Calculated properties

Calculations on rhombohedral InGaO3 [R-3, #148] with GGA-PBEsol yield a lattice parameter a of 5.236 Å, a c-axis lattice parameter of 14.11 Å, a mass density of 6.917 g/cm3, an average nearest-neighbour interatomic distance of 1.987 Å and a closest atom–atom distance of 1.957 Å.